Calculated properties

Task: estimate the rVV10 result for AuClTe2 (P1, no. 1).
Answer: Hill shear modulus 11.53 GPa, Young's modulus E in the Hill approximation 31.21 GPa and Hill-averaged Poisson ratio 0.353

Q: What does PET-OMat-S (machine-learned potential) give for Sc2Te3 (R-3c, no. 167)?
A: The Hill shear modulus is 22.21 GPa, the Young's modulus E in the Hill approximation is 57.82 GPa, the elastic stiffness constant C11 is 72.33 GPa, the elastic stiffness constant C12 is 32.17 GPa, the elastic stiffness constant C13 is 37.82 GPa and the elastic stiffness constant C33 is 77.84 GPa.

Task: estimate the GGA-PBEsol result for NaLiTe (P-62m).
Answer: Hill shear modulus 17.63 GPa, Young's modulus E in the Hill approximation 43.19 GPa, elastic stiffness constant C11 47.64 GPa and elastic stiffness constant C12 13.53 GPa

Q: What does PET-OMAD-S (machine-learned potential) give for Ag3Ga2Zn3 (C2/m, no. 12) (remark: doubtful: it relaxed to a cell whose proportions differ from the given one's by over 8%)?
A: The Hill shear modulus is 18.95 GPa, the Young's modulus E in the Hill approximation is 52.97 GPa, the Hill-averaged Poisson ratio is 0.398, the vL (polycrystal) is 3.593 km/s, the polycrystalline transverse sound velocity is 1.480 km/s and the θD^el is 198.6 K.

Q: What does PET-MAD-S 1.6+D3(BJ) (machine-learned potential) give for AuBaSbTe3 (P21/m, no. 11)?
A: The Hill shear modulus is 17.02 GPa, the Young's modulus E in the Hill approximation is 43.17 GPa, the Hill-averaged Poisson ratio is 0.269, the vL (polycrystal) is 2.763 km/s, the polycrystalline transverse sound velocity is 1.554 km/s and the θD^el is 160.6 K.

Task: estimate the DFT-LDA result for TiTcPtAl (F-43m).
Answer: Hill shear modulus 119.9 GPa, Young's modulus E in the Hill approximation 308.1 GPa, elastic stiffness constant C11 407.7 GPa, elastic stiffness constant C12 153.9 GPa and elastic stiffness constant C44 115.5 GPa

Q: What does r²SCAN give for Ni6AuAg3Sn2 (P3m1)?
A: The Hill shear modulus is 45.03 GPa, the Young's modulus E in the Hill approximation is 120.7 GPa, the elastic stiffness constant C11 is 194.7 GPa, the elastic stiffness constant C12 is 93.27 GPa, the elastic stiffness constant C13 is 85.29 GPa and the elastic stiffness constant C33 is 212.8 GPa.

Task: estimate the SevenNet-0 (machine-learned potential) result for Nb5PtRu6 (Immm, no. 71).
Answer: Hill shear modulus 26.91 GPa, Young's modulus E in the Hill approximation 77.52 GPa, Hill-averaged Poisson ratio 0.440, vL (polycrystal) 4.793 km/s, polycrystalline transverse sound velocity 1.564 km/s and θD^el 210.7 K

Q: What does PET-OMat-S (machine-learned potential) give for Mg5Ni (P4/mmm, no. 123)?
A: The Hill shear modulus is 23.39 GPa, the Young's modulus E in the Hill approximation is 59.30 GPa, the elastic stiffness constant C11 is 76.13 GPa, the elastic stiffness constant C12 is 21.90 GPa, the elastic stiffness constant C13 is 35.15 GPa and the elastic stiffness constant C33 is 49.46 GPa.

Q: What does PET-MAD-S 1.6 (machine-learned potential) give for Al4AuCa4Ge4Pd3 (R3m, no. 160)?
A: The Hill shear modulus is 33.37 GPa, the Young's modulus E in the Hill approximation is 86.07 GPa, the elastic stiffness constant C11 is 140.6 GPa, the elastic stiffness constant C12 is 68.38 GPa, the elastic stiffness constant C13 is 34.60 GPa and the elastic stiffness constant C33 is 87.52 GPa.

Q: What does MACE-MPA-0 (machine-learned potential) give for Ag6Cu3AlIn2 (C2/m)?
A: The Hill shear modulus is 21.50 GPa, the Young's modulus E in the Hill approximation is 59.43 GPa, the Γ-point frequency of the computational cell's topmost phonon branch is 225.2 cm^-1, the ΔE_mix vs. P4/mmm Ag2CuAl and P4/mmm Ag2CuIn is 4.846 meV/atom, the Hill-averaged Poisson ratio is 0.382 and the vL (polycrystal) is 3.547 km/s.

Task: estimate the SevenNet-0 (machine-learned potential) result for SnGe2C3Si2 (P1).
Answer: Hill shear modulus 58.02 GPa, Young's modulus E in the Hill approximation 153.1 GPa, Γ-point frequency of the computational cell's topmost phonon branch 735.9 cm^-1, ΔE_mix vs. I-4 SnGe5Si2 and I-4 SnC5Si2 50.91 meV/atom, Hill-averaged Poisson ratio 0.319 and estimated Vickers hardness (empirical correlation) 8.761 GPa